crystal & space group & theory & magnetic moment [μB per atom] \\
\hline
Ru2Rh2BeSi2 & Pnma & r²SCAN & 0.0 \\